[PBEsol on r2SCAN geometries] orthorhombic MoN (space group Pnma, No. 62), In diffusion via vacancies, Mo-site substitution plus Mo vacancy, b < c < a cell convention (remark: not checked against measurements; the perfect host can distort, which makes this less sure; a structure wasn't relaxed in its final electronic state): solute-vacancy binding energy (positive if they attract) = 0.85 eV
[DD-PBE0] F_O defect in amorphous InGaZnO4 with a low mass density of 4.75 g cm⁻³, O site with Ga–O = 1.83 Å and In–O = 2.10, 2.21 Å before defect formation (remark: a learned potential made the glass; not checked against measurements; one site in one model): Fermi level, counted upwards from the conduction band minimum, at which the ion takes two electrons and parts into a neutral O vacancy and a distant ion (charge +1) = -0.37 eV
[harmonic transition-state theory on RPBE//rev-vdW-DF2] surface decomposition of SiCl3CH3* to SiCl2CH3* + Cl* on the Si termination of Mo5Si3(110) (remark: the reactant is unbound in this method, so this means little): log10 of the forward rate constant in s⁻¹ (200 °C) = 2.2, log10 of the forward rate constant in s⁻¹ (300 °C) = 3.9, log10 of the forward rate constant in s⁻¹ (400 °C) = 5.1
[RPBE//r2SCAN+rVV10] Nb(110) + 6.5 H/nm² (adsorbed on the bare surface), reaction 1/2 H2(g) → H(surface), 0.92 nm^2 surface supercell (remark: r2SCAN+rVV10 missed its lab check): mean reaction energy (from zero up to this coverage) = -0.84 eV, mean reaction energy (from 4.3 per nm² up to this coverage) = -0.86 eV
[DFT-LDA] layered hexagonal (held flat) Zn0.67Mg0.33O with La on 12.5% of the cation sites and compensating vacancies on 6.25% of the cation sites, stress-free, one quasi-random Zn23Mg16La6O48 cell (remark: the same calculation in HSE06 missed its lab check): calculated band gap (counting any defect levels) = 1.64 eV
[hybrid DFT (HSE06)] cubic BN, Br substituting for N (BrN): highest stable charge = 2 e
[ωB97M-V/C-PCM//B3LYP-D4] aqueous etching reaction in which HF acts with HCl to split the Si–N bond of Si(NHSiH3)(NH2)2-NH2 (a model cluster for Si3N4), associative route in 1 M pre-associated etchant with 3 extra explicit solvent waters, an alternative to the lowest-lying route located (remark: this method missed its lab check; ωB97M-V's Si-N barriers are far below those from measured etch rates): Gibbs energy barrier at 25 °C (largest rise from the reactants or any minimum reached first) = 31.3 kJ/mol
[DD-PBE0 on HSE06 geometries] baddeleyite-type HfO2, pair made of Ti substituting for Hf and Zr substituting for Hf (TiHf–ZrHf), charge -2, spin 1, about C1 symmetry, nucleus: Zr with 7 O at 1.96 to 2.31 Å, part of the defect, 3.91 Å from the atom with the most spin (remark: not checked against measurements): quadrupole coupling eQVzz/h of ⁹¹Zr = -33.6 MHz
[DFT (r2SCAN)] InP (space group F-43m), ordered alloy with Ge on 1 of 8 In sites, neutral In7GeP8 cell of symmetry F-43m, in tension along [111], other stresses relaxed: volume change (at 1% tensile strain) = 0.4 %, volume change (at 2.5% tensile strain) = 1.1 %, volume change (at 5% tensile strain) = 2.3 %, volume change (at 7.5% tensile strain) = 3.6 %, volume change (at 10% tensile strain) = 5.1 %, volume change (at 12.5% tensile strain) = 6.8 %
[DFT (PBEsol)] tetragonal CuAl2 (space group I4/mcm, No. 140), random substitution of aluminum by zirconium, 6.2 defects per 100 lattice sites, i.e. 9% of the Al sublattice (remark: many defects may have changed form on relaxing; not fully relaxed): density = 4.84 g/cm³, volume change from the perfect crystal with as many sites (uncertain by 0.5 points or more) = 2.3 %
[B2GP-PLYP-D3(BJ)//ωB97X-D3(BJ)] dissociative electron attachment to gas-phase TiCl4(THF) yielding Cl⁻ and TiCl3(THF), thf: tetrahydrofuran (remark: not checked against measurements): thermochemical threshold energy at 0 K = -0.25 eV
[binary-encounter-Bethe (BEB) theory on G0W0 levels//ωB97X-D3(BJ)] gaseous InMe2(OH), name: hydroxodimethylindium (remark: not checked against measurements): electron-impact ionization rate coefficient (Maxwellian electrons, kT = 2 eV) = 3e-16 m³/s, electron-impact ionization rate coefficient (Maxwellian electrons, kT = 3 eV) = 2.5e-15 m³/s, electron-impact ionization rate coefficient (Maxwellian electrons, kT = 5 eV) = 1.7e-14 m³/s, electron-impact ionization rate coefficient (Maxwellian electrons, kT = 10 eV) = 8.7e-14 m³/s
[r2SCAN ΔSCF on r2SCAN+rVV10 geometries] (101) face of alpha-cristobalite SiO2 with 2.4 O-bound trimethylsilyl groups and 2.4 OH groups per square nanometre, C atom (in a molecule with no bond to the surface; bonded to 3 H and N; one of 4 alike) of intact adsorbed W(NtBu)2(NMe2)2, θ = 0.61 nm⁻² (remark: not checked against measurements; one of several forms of this termination): core-level C 1s binding-energy shift (relative to C bonded to 3 H and N in gaseous W(NtBu)2(NMe2)2) = -0.91 eV, initial-state part of the C 1s shift (relative to C bonded to 3 H and N in gaseous W(NtBu)2(NMe2)2) = -0.12 eV, final-state (screening) part of the C 1s shift (relative to C bonded to 3 H and N in gaseous W(NtBu)2(NMe2)2) = -0.79 eV
[HSE06 ΔSCF on r2SCAN geometries] amorphous oxide of Ga and Zn in the atomic ratio 1:1, Ga atom (with a share of the trapped electrons; neighbours O at 1.86 and 1.94 Å; H at 1.59 Å; nearest metal Zn at 2.39 Å; 1.39 Å from the defect) at an O vacancy with one H 2.4 Å away (charge -1; as H on metal; the missing O was bonded to 1 Ga and 2 Zn; the metals nearest to the vacant site are Ga at 1.4 Å, Zn at 1.6 Å, Zn at 1.7 Å, Ga at 3.3 Å and Ga at 3.4 Å) (remark: not checked against measurements; a learned potential made the glass; metals trap two of the electrons; without the cell's charged background, about 0.2 eV higher per unit of positive charge): core-level Ga 2p binding-energy shift (relative to its element's mean in the defect-free film) = -0.25 eV
[rev-vdW-DF2] clean W(110), ordered monolayer of the amine C6H7N (R-NH2 → RNH2*, R = phenyl) (remark: not checked against measurements; a small difference, which magnifies errors; at one density or more, a ring has leant over, and binds through its carbons): reaction energy per added molecule (on going from 3.54 to 4.04 per nm², negative if favourable) = 0.7 eV
[ωB97M-V/SMD//B3LYP-D4] fourth intermediate in the aqueous cleavage of the Hf-O bond of Hf(OH)3-OHf(OH)3 (a cluster model of HfO2) by H3PO4, 2 further explicit waters, etchant at 1 mol/L, a path on which the metal first binds the new group; at this point: with the bond whole and a new group other than water on the metal: Hf-O Wiberg bond order (bond to the leaving group) = 0.59, intrinsic atomic orbital charge on the central Hf = 1.75 e, intrinsic atomic orbital charge on the leaving O = -0.78 e
[r2SCAN+rVV10//rev-vdW-DF2] the reaction Ru(cymene)(chd)(g) + 43/3 O3(g) → Ru(s) + 16 CO2(g) + 11 H2O(g), chd: 1,3-cyclohexadiene, cymene: p-cymene (remark: this method missed its lab check, putting depositions too far uphill): electronic reaction energy = -113.36 eV, reaction free energy with each gas at 1 bar (200 °C) = -120.73 eV, reaction free energy with each gas at 1 bar (300 °C) = -122.39 eV, reaction free energy with each gas at 1 bar (400 °C) = -124.01 eV
[HISS] interstitial carbon near the interface of nitridated SiO2 on 4H-polytype SiC(11-20), 0.9 Å into 4H-SiC from interface 2, bonded to 1 C + 2 Si at charge +2 and to 4 Si at charge -2 (remark: one site in one model; the defect moves or rebonds away from this site; not converged with the cell's size; the same calculation in HSE06 missed its lab check): effective correlation energy U (charge 0) = 1.53 eV, effective correlation energy U (charge -1) = -0.53 eV
[r2SCAN-D4//ωB97X-D3(BJ)] gas-phase formation of BI3 and CH4 from BI2CH3 and HI by protonolysis: reaction enthalpy at 298 K = -41.1 kJ/mol
[r2SCAN+rVV10] one Pb atom on free-standing monolayer GaSe with one Se vacancy in the upper face, where it lands from below (remark: this method missed its lab check): height above the sheet's mid-plane = -4.54 Å
[r2SCAN+rVV10] NbN(100), bare before modification, with each of 7.7 N per nm² replaced by 3 F, 0.78 nm^2 surface supercell (remark: a rebuilt layer, which a real surface needn't reach; r2SCAN+rVV10's magnetism here may be an artefact; the slab may be too thin): mean Bader charge (added F bonded to 2 Nb) = -0.70 e, mean F-Nb bond length (added F bonded to 2 Nb) = 2.095 Å
[DFT (PBEsol)] cubic Pt (space group Fm-3m, No. 225), (301) slab, unreconstructed (100) vicinal (remark: not checked against measurements): surface energy = 2.32 J/m²; vs observed: Pt (Fm-3m): mean surface energy = 2.28 J/m² (at the melting point)
[LAK ΔSCF on r2SCAN geometries] amorphous oxide of In and Zn in the atomic ratio 1:5, nearest metal to an H on metal at an O vacancy holding one H (charge +1) (remark: not checked against measurements; a learned potential made the glass; without the cell's charged background, about 0.2 eV higher per unit of positive charge; some sites include a lasting rearrangement of the glass): core-level Zn 2p binding-energy shift (relative to its element's mean in the defect-free film, mean over 18 sites where that is Zn) = 0.28 eV, core-level Zn 2p binding-energy shift (relative to its element's mean in the defect-free film, lowest of 18 sites where that is Zn) = -0.08 eV, core-level Zn 2p binding-energy shift (relative to its element's mean in the defect-free film, highest of 18 sites where that is Zn) = 0.66 eV
[optB88-vdW//rev-vdW-DF2] reaction AlCl3* → AlCl2* + Cl* on Al-terminated γ-TiAl(110) precovered with 8.8 Cl per nm², cell cross-section 1.37 nm^2 (remark: the same calculation in rev-vdW-DF2 missed its lab check on clean surfaces' barriers; the surface itself rearranges; the layer rearranges into a higher form than its reference, and a lower one may exist; an adsorbed state may be short-lived; the layer has a lower arrangement that the search missed; the search may have missed a lower arrangement of the layer; may include a further rebuilding of the surface; the layer is metastable; only an estimate, as no saddle converged): activation barrier from the adsorbed reactant = 1.20 eV